DFT results

Within PET-MAD, the (001) surface of ThOsIrSiP in P4/nmm, No. 129 is found to have an adsorption energy of intact N2 from a machine-learned potential, with geometries optimized by the same potential of -2.01 eV.

Within PET-MAD, the (112) surface of LaIr2SiAs in P4/nmm is found to have an adsorption energy of intact N2 from a machine-learned potential, with geometries optimized by the same potential of -0.52 eV.